Calculated properties

r2SCAN+D3(BJ) predicts that Nb4S6TeSe (Pm) has a volume of 20.6 Å³ per atom.
hybrid DFT (HSE06) predicts that Mg2SiS4 (P-3m1) has a volume of 19.9 Å³ per atom.